First-principles data

compound & space group & system & theory & average distance between Sc and its 3 nearest neighbours [Å] & average distance between Lu and its 3 nearest neighbours [Å] \\
\hline
LuScNAs & P2$_{1}$/m, No. 11 & 2/2 superlattice & r2SCAN & 2.402 & 2.415 \\